First-principles data

monoclinic Br5ClGe2Sr (space group #8) by AM05 (remark: doubtful: it includes the strain energy of another functional's geometry) => E_form -1.13 eV atom⁻¹
monoclinic At5Cs2Li3 (space group #12) by HSE06 hybrid DFT (remark: without LO-TO splitting) => top zone-centre optical mode 288 cm^-1
Bi2Te3-type indium sesquitelluride (space group #166), uniaxially strained by +4.5% along [11-20], zero transverse strain by rVV10 (remark: without LO-TO splitting) => top zone-centre optical mode 127 cm^-1
monoclinic CuLi5O4 (space group #12) by PBEsol+U => isotropic shear modulus μ (Hill approximation) 43.87 GPa, VRH Young's modulus 111.7 GPa, ν_VRH 0.273, longitudinal wave velocity of the polycrystalline aggregate 7.078 km s⁻¹, polycrystalline shear wave velocity 3.954 km s⁻¹
Zn7Se4S2Te (space group Cm), +1.8% shear strain between [001] and [010] by r2SCAN meta-GGA => strain energy 0.959 meV per atom, τ 0.758 GPa
orthorhombic CNTi3V (space group #44) by HSE06 hybrid DFT => average DOS within approximately ±0.2 eV of the Fermi level 0.354 states/eV per atom
L12 ZrPt3 (space group Pm-3m), -1.5% biaxial strain in the (001) plane by EAM (force field) => minimum optical phonon frequency ω_min at the Γ point (imaginary modes negative) 63.21 cm^-1
stannite Cu2MnSnSe4 (space group I-42m) by DFT-LDA => average DOS within approximately ±0.2 eV of the Fermi level 0.123 states/eV per atom, spin polarisation of the electronic states near the Fermi level 19.24 %, largest local spin magnetic moment μ_spin 4.566 Bohr magnetons